First-principles data

| Formula | Space group | System | Functional | Result |
|---|---|---|---|---|
| Hg2GeSe4 | I-42m | - | a fit to the RPA's screening (on r2SCAN's bands) | inverse range of the dielectric screening 1.18 Å⁻¹ |
| Re₃IrSi₄ | R3 | - | r2SCAN meta-GGA | shear modulus of elasticity 103 GPa; Young's modulus E 272 GPa |
| Al₂(CN₂)₃ | R3̄c | - | r2SCAN+rVV10 | volume per atom 10.5 Å³/atom |
| PtHfS₄ | P2/m | - | G0W0@r2SCAN (with r2SCAN's spin-orbit coupling added) | theoretical direct bandgap E_g,dir (G0W0 with SOC) 1.89 eV; theoretical minimum direct gap minus fundamental gap from G0W0 with spin-orbit coupling 0.26 eV |
| HfTeO₅ | C2/c | - | HSE06 hybrid DFT | theoretical minimum direct band gap 4.07 eV |
| paracostibite cobalt sulfoantimonide | - | temperature: 900, carriers: electrons, doping: 19 | AMSET, without screening, in r2SCAN with spin-orbit coupling | electron mobility at 900 K (AMSET) 11 cm²/Vs; S (AMSET, n_e = 10¹⁹ cm⁻³, T = 900 K) -578 uV/K; peak n-type thermoelectric power factor S²σ at 900 K from AMSET 41.6 μW/(cm K²) |
| La₄InS₃ | Pm3̄m | - | r2SCAN meta-GGA | line resistivity at 8 nm linewidth and 300 K (square cross-section, r2SCAN) 50.0 micro-ohm cm |
| Sc₂Pt₂SnTe | I4̄2d | - | r2SCAN meta-GGA | total magnetic moment per atom 0.00 μB/atom |